Calculated properties

Calculations on Bi3AsO4F4 in P1 with SevenNet-0+D3(BJ) (machine-learned potential) (remark: without LO-TO splitting) yield a maximum zone-center phonon frequency (no LO-TO splitting) of 684 cm^-1.
Calculations on ordered Sn$_{0.4}$Si$_{0.6}$ in Imm2, #44 (at 6 GPa) with GGA-PBEsol (remark: without LO-TO splitting) yield a maximum zone-center phonon frequency (no LO-TO splitting) of 485 cm^-1.
With GGA-PBEsol, we obtain for Ga1 O2 Se1 Y1 in P4mm, #99 (remark: without LO-TO splitting) a maximum zone-center phonon frequency (no LO-TO splitting) of 530 cm^-1.
With r²SCAN, we obtain for Ba2 Mn1 O6 Zr1 in Fm$\bar{3}$m, #225 (remark: not the ground state; without LO-TO splitting) a maximum zone-center phonon frequency (no LO-TO splitting) of 749 cm^-1.
Calculations on Ag3 In1 Sb2 in I4/mmm, #139 with HSE (remark: without LO-TO splitting) yield a maximum zone-center phonon frequency (no LO-TO splitting) of 173 cm^-1.
Calculations on Ag1 Ti4 Zn1 Zr6 in I4/mmm, #139 with GGA-PBEsol (remark: without LO-TO splitting) yield a maximum zone-center phonon frequency (no LO-TO splitting) of 230 cm^-1.
Calculations on B2 Ge1 Mg1 N4 in I$\bar{4}$2m, #121 (-1.2% uniaxial strain along [100]) with GGA-PBEsol (remark: without LO-TO splitting) yield a maximum zone-center phonon frequency (no LO-TO splitting) of 925 cm^-1.
With EAM (force field), we obtain for Co1 Zr2 in I4/mcm, #140 (remark: doubtful: it relaxed to a cell whose proportions differ from the given one's by over 8%; without LO-TO splitting) a maximum zone-center phonon frequency (no LO-TO splitting) of 267 cm^-1.
With r²SCAN, we obtain for Ga1 N1 O1 Zn1 in Pca2$_{1}$, #29 (remark: without LO-TO splitting) a maximum zone-center phonon frequency (no LO-TO splitting) of 709 cm^-1.
With r²SCAN, we obtain for Ag1 Cd1 Na1 S4 Sn1 in I$\bar{4}$, #82 (remark: without LO-TO splitting) a maximum zone-center phonon frequency (no LO-TO splitting) of 342 cm^-1.
With r2SCAN+D3(BJ), we obtain for Br4 S3 Se1 Zn4 in P1, #1 (remark: without LO-TO splitting) a maximum zone-center phonon frequency (no LO-TO splitting) of 467 cm^-1.
Calculations on F3 S1 Sc3 Se2 in R32, #155 with r²SCAN (remark: without LO-TO splitting) yield a maximum zone-center phonon frequency (no LO-TO splitting) of 379 cm^-1.
Calculations on ScCu5 in F-43m with DFT-LDA (remark: without LO-TO splitting) yield a maximum zone-center phonon frequency (no LO-TO splitting) of 401 cm^-1.
With PET-OMAD-S (machine-learned potential), we obtain for As3Cu2PY2Zn2 in Cm (+1% biaxial strain parallel to (001)) (remark: without LO-TO splitting) a maximum zone-center phonon frequency (no LO-TO splitting) of 291 cm^-1.
Calculations on BaSrSi in Pnma with r²SCAN (remark: without LO-TO splitting) yield a maximum zone-center phonon frequency (no LO-TO splitting) of 223 cm^-1.
With r²SCAN, we obtain for ordered BaS$_{0.5}$Te$_{0.5}$ in R$\bar{3}$m, #166 (remark: without LO-TO splitting) a maximum zone-center phonon frequency (no LO-TO splitting) of 172 cm^-1.
With r²SCAN, we obtain for Ag1 Bi1 F4 in P4/mmm, #123 (remark: without LO-TO splitting) a maximum zone-center phonon frequency (no LO-TO splitting) of 373 cm^-1.
Calculations on RhGeO4 in Cmmm (+1% uniaxial strain along [010]) with HSE (remark: without LO-TO splitting) yield a maximum zone-center phonon frequency (no LO-TO splitting) of 820 cm^-1.
Calculations on In1 Pt2 Sc1 in Cmcm, #63 with GGA-PBEsol (remark: without LO-TO splitting) yield a maximum zone-center phonon frequency (no LO-TO splitting) of 276 cm^-1.
Calculations on Al2 B3 N5 in I$\bar{4}$m2, #119 (at 2 GPa) with r²SCAN (remark: without LO-TO splitting) yield a maximum zone-center phonon frequency (no LO-TO splitting) of 1150 cm^-1.
Calculations on Ag1 Ga1 Zn2 in R3m, #160 (+1.12% shear strain between [1-100] and [11-20]) with PET-MAD-S 1.6 (machine-learned potential) (remark: without LO-TO splitting) yield a maximum zone-center phonon frequency (no LO-TO splitting) of 209 cm^-1.
Calculations on CuAu2 in C2/m with GGA-PBEsol (remark: without LO-TO splitting) yield a maximum zone-center phonon frequency (no LO-TO splitting) of 178 cm^-1.
Calculations on Al1 Ba3 Ga2 La3 Si3 in C2, #5 (on the lattice of Ca3La3AlGa2Si3) with GGA-PBEsol (remark: without LO-TO splitting) yield a maximum zone-center phonon frequency (no LO-TO splitting) of 377 cm^-1.
Calculations on Hg2 Sn1 Te4 Zn1 in P$\bar{4}$m2, #115 with PET-OMat-S (machine-learned potential) (remark: without LO-TO splitting) yield a maximum zone-center phonon frequency (no LO-TO splitting) of 159 cm^-1.